Crystal  System  Functional  Remark  Result
clean Cu(100)  ordered monolayer of the sulfonic acid C10H5F17O3S (R-SO3H → RSO3* + ½ H2, R = 1H,1H,2H,2H-perfluorodecyl), packing density 2.63 molecules/nm², 1 per supercell  optB88-vdW on rev-vdW-DF2 geometries  not checked against measurements  reaction energy per molecule (from the uncoated surface and the gas, negative if favourable) -2.62 eV
amorphous Ga-Zn-O with Ga:Zn = 1:2  O atom (bonded to 1 Ga and 3 Zn; 3.34 Å from the defect) at interstitial H (charge -1; as a hydroxyl; nearest metals Zn at 2.2 Å, Zn at 2.4 Å, Zn at 2.4 Å, Zn at 2.5 Å and Zn at 2.6 Å)  LAK on r2SCAN geometries  such values missed their lab check; a learned potential made the glass; metals trap two of the electrons, and in HSE06 such forms are almost never as stable as charge +1; includes a lasting rearrangement of the glass  quadrupole coupling C_Q of ¹⁷O -2.38 MHz
breaking of the Si-O bond in a cluster model of SiO2, Si(OH)F2-OSiH3, on reaction with OH⁻ in the aqueous phase  no added explicit waters, c(etchant) = 1 mol dm⁻³, via an associative pathway  LC-ωPBE-D3(BJ)/SMD//B3LYP-D4  this method missed its lab check; the change with temperature is unreliable; with so few waters the barrier may be far off  log10 of the Eyring rate per bond in s⁻¹ (80 °C, 1 mol/L of etchant) 1.6
formation of [Zr(C4H4O4)(OH)2(H2O)2] from [Zr(OH)4(H2O)2] and C4H6O4 in aqueous solution with release of 2 H2O  ligand, in any protonation state: succinate  ωB97M-V/SMD//B3LYP-D4 with 12 explicit outer waters plus a DLPNO-CCSD(T) correction found without them  not checked against measurements, and ωB97M-V/SMD's mean absolute error on binding constants is 2.5 log units  log10 of the equilibrium constant at 25 °C 4.8
monoclinic ZrO2  Ta_Zr, charge 0, spin 1/2, about C1 symmetry, nucleus: Ta with 7 O at 2.01 to 2.23 Å, part of the defect and with the most spin  r2SCAN on HSE06 geometries  -  net spin on the atom (in its Voronoi cell) 0.596 electrons
aqueous oxidation of the Si-Si bond of SiF3-SiH2CH3 (a cluster model of carbon-doped silicon) by HO2⁻  3 additional explicit water molecules, 1 M etchant, stepwise oxidation  B3LYP-D4/C-PCM  this method missed its lab check; another path, with a much lower barrier, may be taken instead  Gibbs energy rise at 25 °C (between the two points that set ωB97M-V's barrier) 23.0 kJ/mol
a-InGaZnO4 model prepared by cooling at 3 K/ps  O atom (bonded to 2 In, 1 Ga and 1 Zn; 3.27 Å from the defect) at an O vacancy holding one H (charge +1; as H on metal; the missing O was bonded to 1 In, 1 Ga and 1 Zn; nearest metals Zn at 1.8 Å, In at 2.0 Å, Ga at 2.5 Å, Ga at 3.3 Å and In at 3.7 Å)  DFT-r2SCAN  not checked against measurements; a learned potential made the glass; without the cell's charged background, about 0.2 eV higher per unit of positive charge; with the core hole its sign may differ  initial-state O 1s binding-energy shift (relative to its element's mean in the defect-free film) 0.29 eV; initial-state O 1s binding-energy shift (relative to the same atom without the defect) 0.14 eV
a single Co adatom on hydroxylated monoclinic HfO2(-111), with 2.3 terminal OH and 2.3 bridging OH per nm²  unreacted with the surface  DFT-PBEsol  the same calculation in r2SCAN+rVV10 missed its lab check  binding energy against the free atom (positive if bound) 2.87 eV